First-principles data

With r2SCAN, we obtain for Ba2Be2Al2O7 (space group P312) a formation energy from the elements of -3.1 eV per atom. Calculations on Ta7Sb2Se (space group Pmm2) with r2SCAN yield a formation energy from the elements of -0.1 eV per atom. With r²SCAN+rVV10, we obtain for FeSb8B7F64 (space group #6) a formation energy from the elements of -2.6 eV per atom. Calculations on Hf7Al15BeAsO40 (space group #1) with r²SCAN0 yield a formation energy from the elements of -3.3 eV per atom. Calculations on Sr3Pr4O9 (space group P-3m1) with r2SCAN yield a formation energy from the elements of -3.3 eV per atom. Calculations on SrCu2O2 (space group Immm) with r2SCAN yield a formation energy from the elements of -1.4 eV per atom. Calculations on InNb3 (space group #223) with r2SCAN yield a formation energy from the elements of -0.1 eV per atom. Calculations on Be3ZnTe4 (space group #121) with r2SCAN yield a formation energy from the elements of -0.5 eV per atom. With r2SCAN, we obtain for Co4Zr3Ge2Si2 (space group #71) a formation energy from the elements of -0.7 eV per atom. Calculations on Ru2LaSi2 (space group #139) with r2SCAN yield a formation energy from the elements of -0.9 eV per atom. Calculations on Fe4GaB4 (space group Immm) with r2SCAN yield a formation energy from the elements of -0.2 eV per atom. Calculations on LiSb5Te2 (space group #166) with r²SCAN+D4 yield a formation energy from the elements of -0.2 eV per atom.